DFT results

According to PBEsol, CaCdSi (calcium cadmium silicide) (#129) has an elastic constant C33 of 108.1 GPa, an elastic constant C44 of 34.87 GPa, a Drude plasma energy (mean over directions) of 2.281 eV, a Drude plasma energy (in the basal plane) of 2.576 eV, a Drude plasma energy (along c) of 1.526 eV and a resistivity times mean free path, ρλ (mean over directions) of 44.62 10⁻¹⁶ Ω m².

At the PBEsol level, VMo2S3Se3 (#156) (remark: doubtful) shows a net moment of 0.1 μB/atom.

According to HSE06, Ga2AlP3 (gallium aluminum phosphide) (#156) has a calculated band gap of 2.3 eV.

According to LDA, NiCuTe (nickel copper telluride) (#216) (at 15 GPa) (remark: without LO-TO splitting) has a top optical phonon of 279 cm-1.

At the OFR2 level, CuIn3P2Se2 (#115) shows an energy of formation of -0.4 eV/atom.

At the r²SCAN level, Ba3Sc2Cu2O5Se2 (#139) shows a hole mass (harmonic mean over directions) of 0.967 m_e.

At the r²SCAN level, OsInO4 (osmium indium oxide) (#14) (remark: doubtful) shows an energy of formation of -1.4 eV/atom.

According to PBEsol+SOC, intermetallic TiRu6Rh (#225) (remark: doubtful: it includes the strain energy of another functional's geometry) has an energy of formation of -0.1 eV/atom.